DFT results

At the HSE06 level, Si on the In site next to Zn on the In site (SiIn–ZnIn) in bixbyite indium oxide (charge +1, spin 1/2, on the In site with 6 O at a mean 2.19 Å and the In site with 6 O at a mean 2.19 Å, about C1 symmetry, nucleus: In with 6 O at 2.10 to 2.29 Å, 2.2 Å from the atom with the most spin) (remark: a lower, rearranged state exists; the isotropic part lacks core polarization) shows an isotropic ¹¹⁵In hyperfine coupling a of -77.5 MHz and an axial ¹¹⁵In hyperfine coupling b (A∥ = a + 2b) of 0.84 MHz.